## a-InGaZnO$_4$, In atom (bonded to 5 O and 1 H; to 5 O without the defect; 2.06 Å from the defect) at an O vacancy holding two H (charge +2; as one H on metal and a hydroxyl; the missing O was bonded to 3 In; nearest metals In at 2.0 Å, In at 2.1 Å, In at 2.3 Å, Zn at 3.1 Å and In at 3.2 Å)
HSE06 on r2SCAN geometries results
remark: such values missed their lab check, which had only other elements; a learned potential made the glass
nuclear quadrupole interaction constant C_Q(¹¹⁵In): -188 MHz